Computed values

With r2SCAN, we obtain for orthorhombic Mg₂SrO₃ (space group No. 71) (at 600 K) a lattice thermal conductivity κL in the a direction of 5.2 W/m-K, a phonon thermal conductivity along b of 6.7 W/m-K and a lattice part of the thermal conductivity along c of 4.7 W/m-K.